Calculated properties

Calculations on C40H24F4N2O8Ru2 in P-1, #2 with r²SCAN+rVV10 yield a heat of formation of -0.3 eV per atom.